DFT results

crystal, space group, system, functional, result
(1 0 0)-oriented Mg2Cd3Se2Te3 surface, No. 119, 4.5 Å thick, PET-OMat-S+D3(BJ) (machine-learned potential), surface energy σ 0.39 J/m^2
TaNb4Si3, I4/mcm, "(100) surface, 10.0 Å film", GGA-PBEsol, electronic density of states near the Fermi level (within about 0.2 eV) 0.797 states/eV per atom